DFT results

Mg2Sb (I4/mmm) by DFT (r2SCAN) → reflectance at 450 nm 51 %, reflectance at 550 nm 46 %, reflectance at 633 nm 54 %, reflectance at 650 nm 55 %
Au3In3Sb (R-3) by DFT (r2SCAN) → reflectance at 450 nm 76 %, reflectance at 550 nm 76 %, reflectance at 633 nm 78 %, reflectance at 650 nm 78 %
RhPt3Al2 (Pmc21) by DFT (r2SCAN) → reflectance at 450 nm 55 %, reflectance at 550 nm 59 %, reflectance at 633 nm 60 %, reflectance at 650 nm 60 %
CuPdTe4 (P2/m) by r2SCAN+rVV10 → reflectance at 450 nm 55 %, reflectance at 550 nm 56 %, reflectance at 633 nm 58 %, reflectance at 650 nm 58 %